First-principles data

C2H14N6O6P2Zn in Fdd2 by r2SCAN+rVV10 → hole effective mass along [001] 5.8 mₑ, hole effective mass along [010] 6.2 mₑ, hole eff. mass (a direction) 8.4 mₑ
O3-CrKS2 by r²SCAN → N_v at 300 K 3.4e+20 per cm³, energy offset ΔE to the next same-spin valence band 0.00 eV, absolute energy difference between the majority- and minority-spin VBMs 0.17 eV